Calculated properties

Q: What does DFT (r2SCAN) give for FeAl2 (Cmcm, no. 63)?
A: The 400–700 nm absorption cross section per volume of a sphere in water in the small-particle limit is 11 μm²/μm³ and the 700–1350 nm absorption cross section per volume of a sphere in water in the small-particle limit is 5.2 μm²/μm³.

Q: What does r2SCAN+rVV10 give for Ta2PtS5 (Cmcm, no. 63)?
A: The 400–700 nm absorption cross section per volume of a sphere in water in the small-particle limit is 8.2 μm²/μm³ and the 700–1350 nm absorption cross section per volume of a sphere in water in the small-particle limit is 3.3 μm²/μm³.

Task: estimate the DFT (r2SCAN) result for Sc4MgRh2 (R-3m, no. 166).
Answer: 400–700 nm absorption cross section per volume of a sphere in water in the small-particle limit 14 μm²/μm³ and 700–1350 nm absorption cross section per volume of a sphere in water in the small-particle limit 8.4 μm²/μm³

Task: estimate the DFT (r2SCAN) result for Ca7Ga3N2 (Cmmm, no. 65).
Answer: 400–700 nm absorption cross section per volume of a sphere in water in the small-particle limit 16 μm²/μm³ and 700–1350 nm absorption cross section per volume of a sphere in water in the small-particle limit 9.0 μm²/μm³

Q: What does r2SCAN+rVV10 give for Sr5Cd2Sb5F (Cmcm)?
A: The 400–700 nm absorption cross section per volume of a sphere in water in the small-particle limit is 5.7 μm²/μm³ and the 700–1350 nm absorption cross section per volume of a sphere in water in the small-particle limit is 0.83 μm²/μm³.

Q: What does DFT (r2SCAN) give for CuAu5Ga4 (C2/m, no. 12)?
A: The 400–700 nm absorption cross section per volume of a sphere in water in the small-particle limit is 14 μm²/μm³ and the 700–1350 nm absorption cross section per volume of a sphere in water in the small-particle limit is 2.6 μm²/μm³.

Task: estimate the DFT (r2SCAN) result for Ba2Pd4Sn3Sb (P-4m2).
Answer: 400–700 nm absorption cross section per volume of a sphere in water in the small-particle limit 30 μm²/μm³ and 700–1350 nm absorption cross section per volume of a sphere in water in the small-particle limit 5.0 μm²/μm³

Q: What does DFT (r2SCAN) give for Zn5Al3 (R-3m, no. 166)?
A: The 400–700 nm absorption cross section per volume of a sphere in water in the small-particle limit is 5.8 μm²/μm³ and the 700–1350 nm absorption cross section per volume of a sphere in water in the small-particle limit is 0.82 μm²/μm³.

Q: What does DFT (r2SCAN) give for Fe6AlGe (P4/mmm, no. 123)?
A: The 400–700 nm absorption cross section per volume of a sphere in water in the small-particle limit is 16 μm²/μm³ and the 700–1350 nm absorption cross section per volume of a sphere in water in the small-particle limit is 6.4 μm²/μm³.

Q: What does DFT (r2SCAN) give for BaIrP (P2_13, no. 198)?
A: The 400–700 nm absorption cross section per volume of a sphere in water in the small-particle limit is 14 μm²/μm³ and the 700–1350 nm absorption cross section per volume of a sphere in water in the small-particle limit is 6.7 μm²/μm³.

Task: estimate the DFT (r2SCAN) result for YZr (Cmcm, no. 63).
Answer: 400–700 nm absorption cross section per volume of a sphere in water in the small-particle limit 14 μm²/μm³ and 700–1350 nm absorption cross section per volume of a sphere in water in the small-particle limit 4.0 μm²/μm³

Q: What does DFT (r2SCAN) give for Ta4ZnSi (I422, no. 97)?
A: The 400–700 nm absorption cross section per volume of a sphere in water in the small-particle limit is 11 μm²/μm³ and the 700–1350 nm absorption cross section per volume of a sphere in water in the small-particle limit is 4.8 μm²/μm³.

Task: estimate the DFT (r2SCAN) result for Ba4RhO (Cmcm, no. 63).
Answer: 400–700 nm absorption cross section per volume of a sphere in water in the small-particle limit 29 μm²/μm³ and 700–1350 nm absorption cross section per volume of a sphere in water in the small-particle limit 9.9 μm²/μm³

Q: What does DFT (r2SCAN) give for Hf4GeN2 (Cmcm)?
A: The 400–700 nm absorption cross section per volume of a sphere in water in the small-particle limit is 17 μm²/μm³ and the 700–1350 nm absorption cross section per volume of a sphere in water in the small-particle limit is 5.1 μm²/μm³.

Q: What does DFT (r2SCAN) give for Ba2Pd4Ge3Sb (P-4m2, no. 115)?
A: The 400–700 nm absorption cross section per volume of a sphere in water in the small-particle limit is 29 μm²/μm³ and the 700–1350 nm absorption cross section per volume of a sphere in water in the small-particle limit is 5.1 μm²/μm³.

Task: estimate the DFT (r2SCAN) result for AuZn8 (I4/mmm, no. 139).
Answer: 400–700 nm absorption cross section per volume of a sphere in water in the small-particle limit 8.6 μm²/μm³ and 700–1350 nm absorption cross section per volume of a sphere in water in the small-particle limit 0.82 μm²/μm³

Q: What does r2SCAN+rVV10 give for Sn5Sb4Se (I4/mmm, no. 139)?
A: The 400–700 nm absorption cross section per volume of a sphere in water in the small-particle limit is 7.7 μm²/μm³ and the 700–1350 nm absorption cross section per volume of a sphere in water in the small-particle limit is 2.4 μm²/μm³.

Q: What does DFT (r2SCAN) give for Ba2ZnGa4Ge3 (P-4m2, no. 115)?
A: The 400–700 nm absorption cross section per volume of a sphere in water in the small-particle limit is 12 μm²/μm³ and the 700–1350 nm absorption cross section per volume of a sphere in water in the small-particle limit is 3.9 μm²/μm³.

Task: estimate the DFT (r2SCAN) result for Ag4In5 (C2/m, no. 12).
Answer: 400–700 nm absorption cross section per volume of a sphere in water in the small-particle limit 8.0 μm²/μm³ and 700–1350 nm absorption cross section per volume of a sphere in water in the small-particle limit 2.1 μm²/μm³

Q: What does DFT (r2SCAN) give for Ni5Ga6 (Immm, no. 71)?
A: The 400–700 nm absorption cross section per volume of a sphere in water in the small-particle limit is 21 μm²/μm³ and the 700–1350 nm absorption cross section per volume of a sphere in water in the small-particle limit is 7.1 μm²/μm³.

Q: What does DFT (r2SCAN) give for Mg2TlIn (R-3m, no. 166)?
A: The 400–700 nm absorption cross section per volume of a sphere in water in the small-particle limit is 8.3 μm²/μm³ and the 700–1350 nm absorption cross section per volume of a sphere in water in the small-particle limit is 2.3 μm²/μm³.

Q: What does DFT (r2SCAN) give for Nb2WRh9 (P4/mmm, no. 123)?
A: The 400–700 nm absorption cross section per volume of a sphere in water in the small-particle limit is 5.7 μm²/μm³ and the 700–1350 nm absorption cross section per volume of a sphere in water in the small-particle limit is 2.3 μm²/μm³.

Q: What does DFT (r2SCAN) give for Zr2RuAl3 (P6_3/mmc, no. 194)?
A: The 400–700 nm absorption cross section per volume of a sphere in water in the small-particle limit is 14 μm²/μm³ and the 700–1350 nm absorption cross section per volume of a sphere in water in the small-particle limit is 4.1 μm²/μm³.

Q: What does DFT (r2SCAN) give for CaIr5Zn7 (Imm2)?
A: The 400–700 nm absorption cross section per volume of a sphere in water in the small-particle limit is 19 μm²/μm³ and the 700–1350 nm absorption cross section per volume of a sphere in water in the small-particle limit is 5.1 μm²/μm³.